Computed values

Within DFT-PBEsol, ordered Ge₀.₅Si₂.₅N₄ (Pm) (-1.5% (001) biaxial strain) is found to have a cell parameter a of 7.563 angstrom, a lattice parameter b of 2.895 angstrom, a unit-cell parameter c of 7.740 angstrom, a density of 3.649 g/cm^3, a mean nearest-neighbour distance of 1.733 angstrom and a shortest N nearest-neighbour distance of 1.719 angstrom.